DFT results

Calculations on the reaction Al-O + HCl → Al-Cl + H-O of one molecule with one Al-O bond in Al₃O₃N in the amorphous state (at one 1.83 Å bond picked as typical, with the attacked Al bonded to 4 O and 1 N, and the leaving O to 3 Al at angles of 114° and 129° to the bond, before the molecule comes) with r2SCAN+rVV10 (remark: a learned potential made the glass) yield a net charge on the attacked Al by Bader partitioning of 2.49 e and a Bader effective charge of the departing O atom of -1.67 e.

Calculations on the reaction Al-N + H2S → Al-SH + H-N of one molecule with one Al-N bond in AlN in the amorphous state (bare site, one typical 1.87 Å bond, target Al with 4 N neighbors, leaving N with 3 Al neighbors, angles to the bond 110° and 114°) with r2SCAN+rVV10 (remark: a learned potential made the glass) yield a net charge on the attacked Al by Bader partitioning of 2.41 e and a Bader effective charge of the departing N atom of -2.34 e.